Calculations on the reaction Ge-Se + NH3 → Ge-NH2 + H-Se of one molecule with one Ge-Se bond in glassy GeSe (at one 2.4 Å bond picked as typical, with the attacked Ge bonded to 4 Se, and the leaving Se to 2 Ge at an angle of 98° to the bond) with r2SCAN+rVV10 (remark: barely checked against measurements; a learned potential made the glass; probably about 0.2 eV too low, to judge by coupled cluster on molecules; a higher saddle may lie on the way) yield an energy of the transition state with respect to the separated reactants (free molecule and glass) of 1.63 eV.
Calculations on the reaction B-O + HCl → B-Cl + H-O of one molecule with one B-O bond in borosilicate glass with a 4:15 molar ratio of boron to silicon (model composition Si30B8O72) (at one 1.36 Å bond picked for a low transition state, with the attacked B bonded to 3 O, and the leaving O to 1 B and 1 Si at an angle of 138° to the bond) with rev-vdW-DF2 on r2SCAN+rVV10 geometries (remark: barely checked against measurements; the glass is a bond-switching model; probably about 0.2 eV too low, to judge by coupled cluster on molecules; the attacked bond doesn't fully break) yield an energy of the transition state with respect to the separated reactants (free molecule and glass) of 0.49 eV and a transition-state energy above the molecule's lowest state beside the bond of 0.90 eV.
With r2SCAN+rVV10, we obtain for the reaction Ti-O + CH3OH → Ti-OCH3 + H-O of one molecule with one Ti-O bond in glassy TiO2 (mean over 3 typical bonds) (remark: barely checked against measurements; a learned potential made the glass; probably about 0.2 eV too low, to judge by coupled cluster on molecules; the search is unsure in glasses with a metal; at some sites the attacked bond doesn't fully break; at some sites a higher saddle may lie on the way) an energy of the transition state with respect to the separated reactants (free molecule and glass) of 3.60 eV.
Calculations on the reaction Se-Se + CH3OH → Se-OCH3 + H-Se of one molecule with one Se-Se bond in glassy GeSe2 (at one 2.35 Å bond picked as typical, with the attacked Se bonded to 1 Se and 1 Ge, and the leaving Se to 1 Se and 1 Ge at an angle of 100° to the bond) with r2SCAN on r2SCAN+rVV10 geometries (remark: barely checked against measurements; a learned potential made the glass; probably about 0.2 eV too low, to judge by coupled cluster on molecules; the highest of 2 saddles) yield an energy of the transition state with respect to the separated reactants (free molecule and glass) of 2.42 eV and a transition-state energy above the molecule's lowest state beside the bond of 2.53 eV.